Simulation summary

orthorhombic Lu2Ni2Al (Immm, orthorhombic), (1 1 2) surface, no spin
functional: r2SCAN+rVV10
γ_surf: 1.69 J/m2

cubic MgRh2Sb (Fm-3m, cubic)
functional: r2SCAN+rVV10
formation enthalpy: -0.54 eV atom⁻¹

orthorhombic BaNiO2 (Cmcm, orthorhombic), Al interstitial (Al_i)
functional: r2SCAN+U
remark: with one Ni atom pushed out of its site, with the framework broken
E_bind (single Al interstitial): 1.59 eV

orthorhombic Mg2AlAsN4 (Pmn2_1, orthorhombic)
functional: a calculation of effective masses (r2SCAN on HSE06's structure, without spin-orbit coupling)
electron DOS mass: 0.31 mₑ
hole density-of-states effective mass: 4.41 mₑ
mean hole effective mass m_h*: 1.75 mₑ
minimum CB to CB+1 separation ΔE_min around the CBM: 1.44 eV
electron effective mass in the lightest direction: 0.24 mₑ
electron effective mass in the heaviest direction: 0.37 mₑ

cubic spinel zinc aluminum sulfide
functional: DD-r2SCANH with spin-orbit coupling
calculated band gap: 3.92 eV
experiment: band gap = 3.42 eV (spinel)

wolframite-type magnesium wolframate (P2/c, monoclinic)
functional: r²SCAN
formation enthalpy: -2.65 eV atom⁻¹
experiment: formation enthalpy = -345.2 kcal/mol (298 K)

orthorhombic dicalcium cuprate (Immm, orthorhombic), (0 0 1) surface
functional: r²SCAN
E_vac − E_VBM: 3.21 eV

tetragonal Ba6Fe8S15 (I4/m, tetragonal)
functional: r2SCAN+rVV10
magnetic moment: 0.00 μB/atom

V8Co (I4/mmm)
functional: r²SCAN
mass per unit volume: 6.70 g cm⁻³
energy relative to competing phases: 4 meV/atom
atomization energy per atom: 4.74 eV atom⁻¹
density of states at the Fermi energy: 1.11 per eV per atom

ZrGeO3 (R-3)
functional: r2SCAN+U+rVV10
magnetic moment: 0.00 μB/atom

cubic barium zirconium oxide (Pm-3m, cubic)
functional: the study of doping limits (r2SCAN, against HSE06's band edges)
n-type dopability limit below the conduction-band minimum (CBM): -0.67 eV
p-type Fermi level limit above E_v: 0.88 eV

ZnInGaO4 (R3m), Co on Zn's site
functional: the study of a defect (r2SCAN, along one configuration coordinate)
FWHM of the defect emission band at room temperature: 0.56 eV
defect Huang-Rhys factor S: 12.3